Calculated properties

α-cristobalite SiO2(101) with 4.9 Si-CH3 per nm², O atom (in C5H8O2; bonded to H and C; donating an H bond to O) of reacted acetylacetone (enol) (turned into C6H11O2 (with CH3 from the slab, on Si)), coverage 0.61 per nm² / HSE06 ΔSCF on r2SCAN+rVV10 geometries (remark: its lab check passed, but had no case like this; other products may be lower) / EB(O 1s) (adsorbate-free surface E_vac = 0, calibrated to one experimental line): 537.71 eV / XPS chemical shift of O 1s from the substrate component: 0.96 eV